[r2SCAN meta-GGA] MoP (molybdenum phosphide) (P6̄m2), isolated [21̄1̄0] wire in vacuum, 1.91 nm in diameter,, longitudinal transport at 300 K, one 64-atom Mo₃₂P₃₂ unit per period, from projections onto atom-centered spheres (remark: magnetic here, unlike the bulk, perhaps spuriously): fraction of the ballistic conductance carried by undercoordinated atoms = 44.0 %
[r2SCAN meta-GGA] Mo (molybdenum) (Im3̄m), substrate-free layer, 1.18 nm thick, parallel to the (111) plane, 13 atomic layers thick, top surface covered by an ordered chlorine overlayer at 5.8 atoms nm⁻², T = 300 K, current ∥ [101̄], from atomic-sphere projections: fraction of the ballistic conductance carried by layer 6 from the top = 6.3 %, fraction of the ballistic conductance carried by layer 7 from the top = 7.5 %, fraction of the ballistic conductance carried by layer 8 from the top = 6.8 %, fraction of the ballistic conductance carried by layer 9 from the top = 6.4 %, fraction of the ballistic conductance carried by layer 10 from the top = 7.8 %, fraction of the ballistic conductance carried by layer 11 from the top = 10.4 %
[r2SCAN meta-GGA] CuAl₂ (copper dialuminide) (I4/mcm), substrate-free layer, 0.8 nm thick, parallel to the (100) plane, 8 atomic layers, Al termination on both faces, as-cut d12 = 1.09 Å to the subsurface Al layer, ordered H overlayer on the top face, coverage 3.5 atoms nm⁻², T = 300 K, I ∥ [001], atomic-sphere projection: proportion of the total ballistic conductance G_bal in the hydrogen adlayer = 1.1 %, G_layer/G_total (ballistic, layer 1 from the top, Al) = 9.2 %, G_layer/G_total (ballistic, layer 2 from the top, Al) = 9.4 %, G_layer/G_total (ballistic, layer 3 from the top, Cu) = 23.4 %, G_layer/G_total (ballistic, layer 4 from the top, Al) = 8.4 %, G_layer/G_total (ballistic, layer 5 from the top, Al) = 7.6 %
[r2SCAN meta-GGA] Al₃Ir (P6₃/mmc), isolated [21̄1̄0] wire in vacuum, 0.95 nm in diameter,, longitudinal transport at 300 K, one 20-atom Al₁₅Ir₅ unit per period, from projections onto atom-centered spheres (remark: another spin state competes): fraction of the ballistic conductance carried by undercoordinated atoms = 83.0 %
[r2SCAN meta-GGA] TiSi2 (Cmcm), free-standing 4.28 nm thick (010) film, 31 atomic layers, both faces Si-terminated and cut 1.99 Å above the next Ti layer, 300 K, current along [100], by projection on atomic spheres: G_layer/G_total (ballistic, layer 13 from the top, Si) = 0.5 %, G_layer/G_total (ballistic, layer 14 from the top, Si) = 0.5 %, G_layer/G_total (ballistic, layer 15 from the top, Ti) = 5.4 %, G_layer/G_total (ballistic, layer 16 from the top, Si) = 1.2 %, G_layer/G_total (ballistic, layer 17 from the top, Ti) = 5.4 %, G_layer/G_total (ballistic, layer 18 from the top, Si) = 0.5 %
[r2SCAN meta-GGA] Al3Hf (I4/mmm), free-standing 3.05 nm thick (112) film, D022 structure, 13 atomic layers, 300 K, current along [11-1], by projection on atomic spheres: G_layer/G_total (ballistic, layer 1 from the top, Al/Hf) = 12.8 %, G_layer/G_total (ballistic, layer 2 from the top, Al/Hf) = 6.5 %, G_layer/G_total (ballistic, layer 3 from the top, Al/Hf) = 6.3 %, G_layer/G_total (ballistic, layer 4 from the top, Al/Hf) = 6.7 %, G_layer/G_total (ballistic, layer 5 from the top, Al/Hf) = 7.1 %, G_layer/G_total (ballistic, layer 6 from the top, Al/Hf) = 7.1 %
[r2SCAN meta-GGA] AlSc (Pm3̄m), substrate-free layer, 2.39 nm thick, parallel to the (110) plane, decomposed using atomic-sphere projections, conduction along [001] at 300 K, film of 10 atomic planes: G_layer/G_total (ballistic, layer 1 from the top, Al/Sc) = 12.3 %, G_layer/G_total (ballistic, layer 2 from the top, Al/Sc) = 12.1 %, G_layer/G_total (ballistic, layer 3 from the top, Al/Sc) = 9.3 %, G_layer/G_total (ballistic, layer 4 from the top, Al/Sc) = 7.7 %, G_layer/G_total (ballistic, layer 5 from the top, Al/Sc) = 8.6 %
[r2SCAN meta-GGA] RhSi (Pnma), free-standing 1.28 nm thick (001) film, 16 atomic layers, both faces Si-terminated and cut 0.93 Å above the next Rh layer, 300 K, current along [010], by projection on atomic spheres: G_layer/G_total (ballistic, layer 1 from the top, Si) = 3.9 %, G_layer/G_total (ballistic, layer 2 from the top, Rh) = 9.1 %, G_layer/G_total (ballistic, layer 3 from the top, Rh) = 12.4 %, G_layer/G_total (ballistic, layer 4 from the top, Si) = 1.6 %, G_layer/G_total (ballistic, layer 5 from the top, Si) = 1.6 %, G_layer/G_total (ballistic, layer 6 from the top, Rh) = 9.8 %